DFT results

We ran r2SCAN on CaZnSn2O6 (R3, No. 146) and found that its theoretical bandgap is 2.68 eV.

When Ca2HgP2 (Pmmn, No. 59) is calculated with HSE06, the theoretical bandgap is 0.94 eV.